Calculated properties

| formula | case | functional | remark | only stable charge state within the gap of amorphous InGa3Zn2O8 [e] |
|---|---|---|---|---|
| oxygen-vacancy–fluorine complex near the interface of an amorphous HfO2 film on amorphous InGa3Zn2O8 | 0.1 Å into the amorphous HfO2 from interface 2 | HISS | one site in one model; shallow levels aren't counted | 1 |
| O-vacancy defect near the interface of an amorphous Al2O3 film on amorphous InGa3Zn2O8 | 1.1 Å into the amorphous InGa3Zn2O8 from interface 1 | HISS | one site in one model; shallow levels aren't counted; a lower structure may be missing | 2 |